r2SCAN+DMFT at 600 K with a fixed double counting, paramagnetic predicts that Ti2FeSi2 (C2/m) (double counting: fixed, kelvin: 600) has a DMFT bandgap E_g in the PM phase of 0.0 eV and an effective mass enhancement from dynamical mean-field theory of 1.23.